Calculated properties

r²SCAN gives the recoil ejection of F from the surface of (111)-oriented aluminum with 3.6 × 10¹⁴ fluorine atoms/cm² added to its bare surface (kick along the outward normal to the F atom, which has 1 F-Al bond to the surface and is outermost, 0.83 nm² cell at 0 K) a pre-recoil F–Al bond distance between the kicked species and the surface of 1.65 Å, a q(F) of the kicked atom (Bader partitioning, before recoil) of -0.85 e and an average Bader charge on the bonded Al neighbours prior to recoil of 1.48 e.